DFT results

crystal	symmetry	case	functional	remark	result
CsHg2	Fd-3m	Ba(Cs) center, 1 of 8 replaced	MS2	doubtful	density of states within about 0.4 eV of the Fermi level 0.718 states/eV per atom
MgCd4STe4	Cm	neutral Cd vacancy (site 1 of 4), 30-atom cell	PBE	-	mean outward shift of the defect site's first shell of neighbours -0.170 Å; largest shift of a host atom 0.237 Å
RhTaO4	I41md	-	PBE	doubtful	mean electron mass 3.98 electron masses
cotunnite HfO2(001) slab	Pnma	9.8-Å-thick slab	r2SCAN	-	surface energy 1.2 J/m²
ZrSSe	P3m1	free-standing 2D crystal, 1 monolayer	LDA	doubtful	ionization potential 6.0 eV
InGaSeTe	P-6m2	Sn(Ga) center, 1 in every 8, with -0.5% equibiaxial strain parallel to (0001) in the ordered crystal's frame	optB88-vdW	doubtful: it includes the strain energy of another functional's geometry	substitution energy 1.0 eV
Pr(111) slab	Fm-3m	5.2-Å-thick slab	revPBE	-	density of states within about 0.2 eV of the Fermi level 6.064 states/eV per atom; spin polarisation near the Fermi level 77.62 %; largest spin moment on one atom 2.236 μB
Fe3Ru	Pm-3m	-	PBEsol	doubtful	density of states within about 0.4 eV of the Fermi level 1.508 states/eV per atom; shear modulus (Hill average) 179.3 GPa; Young's modulus (Hill average) 453.7 GPa; highest zone-centre vibration of the computed cell 196.4 cm⁻¹; energy of mixing from Ru and Fe in the Fm-3m structure 31.60 meV/atom; Poisson's ratio (Hill average) 0.265
CdHgZnS3	P3m1	Vac(Cd)^× center (site 2 of 2), cell size N_atoms = 36	BLYP	doubtful: the moment doesn't fit the electron count, so bands are partly filled on this k-mesh	net spin moment of the cell 1.366 μB; largest spin moment on one atom 0.170 μB
AlN	F-43m	neutral N vacancy, 32-atom cell	PBEsol	-	mean outward shift of the defect site's first shell of neighbours 0.023 Å; largest shift of a host atom 0.023 Å
Sb2Se2Te	R3m	free-standing 2D crystal, 1 monolayer	rev-vdW-DF2	-	mean distance to the nearest neighbour 2.922 Å; height between the outermost atoms 7.020 Å; lattice constant a 4.116 Å
PtAgCu2	Pmm2	(110) surface, 4.4 Å film	PBEsol	-	surface energy 1.5 J/m²